| Crystal | Symmetry | Case | Theory | Result |
|---|---|---|---|---|
| orthorhombic HoSeF | Pnma | temperature: 600 K | DFT (r2SCAN) | median group velocity of heat-carrying phonons along the direction of highest thermal conductivity 1.7 km/s; median phonon scattering time for heat-carrying modes in the direction of best heat conduction 4.4 ps |
| tetragonal BaIn₂Se₄ | I422 | temperature: 600 K | r²SCAN+rVV10 | median group velocity of heat-carrying phonons along the direction of highest thermal conductivity 1.5 km/s; median phonon scattering time for heat-carrying modes in the direction of best heat conduction 5.3 ps |
| monoclinic NiP₂ | - | temperature: 600 K | DFT (r2SCAN) | median group velocity of heat-carrying phonons along the direction of highest thermal conductivity 3.5 km/s; median phonon scattering time for heat-carrying modes in the direction of best heat conduction 8.3 ps |
| rhombohedral SrPt(BO₃)₂ | R3̄ | temperature: 300 K | DFT (r2SCAN) | median heat-carrier speed in the least thermally conductive direction 1.9 km/s; median relaxation time of heat-carrying phonons along the lowest-κ direction 22 ps |
| monoclinic PdGeSe₃ | C2/m | temperature: 600 K | r²SCAN+rVV10 | median group velocity of heat-carrying phonons along the direction of highest thermal conductivity 2.1 km/s; median phonon scattering time for heat-carrying modes in the direction of best heat conduction 6.3 ps |
| hexagonal ordered WSe₀.₅S₁.₅ | P6̄m2 | temperature: 300 K | r²SCAN+rVV10 | median heat-carrier speed in the least thermally conductive direction 1.3 km/s; median relaxation time of heat-carrying phonons along the lowest-κ direction 110 ps |
| rhombohedral CrGeSe₃ | R3̄ | temperature: 600 K | r²SCAN+rVV10 | median heat-carrier speed in the least thermally conductive direction 1.4 km/s; median relaxation time of heat-carrying phonons along the lowest-κ direction 37 ps |
| RbMnAs | P4/nmm | at 300 K | r²SCAN+rVV10 | median heat-carrier speed in the least thermally conductive direction 0.91 km/s; median relaxation time of heat-carrying phonons along the lowest-κ direction 17 ps |
| Ba4Bi2O | I4mm | at 300 K | r²SCAN+rVV10 | median group velocity of heat-carrying phonons along the direction of highest thermal conductivity 1.2 km/s; median phonon scattering time for heat-carrying modes in the direction of best heat conduction 9.2 ps |
| trigonal Ca₃Cu₂Zn₂As₄ | P3̄m1 | temperature: 300 K | DFT (r2SCAN) | median group velocity of heat-carrying phonons along the direction of highest thermal conductivity 1.9 km/s; median phonon scattering time for heat-carrying modes in the direction of best heat conduction 8.6 ps |
| CuRuF6 | P-1 | at 600 K | DFT (r2SCAN) | median group velocity of heat-carrying phonons along the direction of highest thermal conductivity 2.5 km/s; median phonon scattering time for heat-carrying modes in the direction of best heat conduction 2.7 ps |
| monoclinic WO(P₂O₇) | C2/m | temperature: 300 K | r²SCAN+rVV10 | median group velocity of heat-carrying phonons along the direction of highest thermal conductivity 2.6 km/s; median phonon scattering time for heat-carrying modes in the direction of best heat conduction 7.7 ps |
| InSiTe3 | P-31m | at 300 K | r²SCAN+rVV10 | median heat-carrier speed in the least thermally conductive direction 1.2 km/s; median relaxation time of heat-carrying phonons along the lowest-κ direction 57 ps |
| tetragonal LaFeAsO | P4/nmm | temperature: 300 K | DFT (r2SCAN) | median heat-carrier speed in the least thermally conductive direction 1.9 km/s; median relaxation time of heat-carrying phonons along the lowest-κ direction 41 ps |
| orthorhombic InSbO₄ | Cmmm | temperature: 300 K | DFT (r2SCAN) | median heat-carrier speed in the least thermally conductive direction 2.6 km/s; median relaxation time of heat-carrying phonons along the lowest-κ direction 12 ps |
| orthorhombic Na₂Mo₂O₇ | Cmce | temperature: 300 K | DFT (r2SCAN) | median heat-carrier speed in the least thermally conductive direction 1.6 km/s; median relaxation time of heat-carrying phonons along the lowest-κ direction 4.8 ps |
| orthorhombic BaGa₂Se₂S₂ | Cccm | temperature: 300 K | r²SCAN+rVV10 | median group velocity of heat-carrying phonons along the direction of highest thermal conductivity 1.7 km/s; median phonon scattering time for heat-carrying modes in the direction of best heat conduction 9.0 ps |
| PbUO4 | Pbcm | at 300 K | DFT (r2SCAN) | median group velocity of heat-carrying phonons along the direction of highest thermal conductivity 1.6 km/s; median phonon scattering time for heat-carrying modes in the direction of best heat conduction 1.1 ps |
| monoclinic CuV(PO₄)₂ | P2₁/m | temperature: 300 K | DFT (r2SCAN) | median heat-carrier speed in the least thermally conductive direction 1.7 km/s; median relaxation time of heat-carrying phonons along the lowest-κ direction 12 ps |
| tetragonal KMnP | P4/nmm | temperature: 300 K | DFT (r2SCAN) | median group velocity of heat-carrying phonons along the direction of highest thermal conductivity 2.4 km/s; median phonon scattering time for heat-carrying modes in the direction of best heat conduction 16 ps |
| Sr3SbN | P63/mmc | at 300 K | r²SCAN+rVV10 | median group velocity of heat-carrying phonons along the direction of highest thermal conductivity 2.8 km/s; median phonon scattering time for heat-carrying modes in the direction of best heat conduction 3.6 ps |
| orthorhombic La₂OS₂ | Pnma | temperature: 300 K | DFT (r2SCAN) | median group velocity of heat-carrying phonons along the direction of highest thermal conductivity 1.7 km/s; median phonon scattering time for heat-carrying modes in the direction of best heat conduction 8.0 ps |
| tetragonal GaOF | P4₁2₁2 | temperature: 300 K | DFT (r2SCAN) | median group velocity of heat-carrying phonons along the direction of highest thermal conductivity 3.1 km/s; median phonon scattering time for heat-carrying modes in the direction of best heat conduction 8.4 ps |
| monoclinic LaAsP₄ | P2₁/m | temperature: 600 K | DFT (r2SCAN) | median heat-carrier speed in the least thermally conductive direction 1.5 km/s; median relaxation time of heat-carrying phonons along the lowest-κ direction 8.7 ps |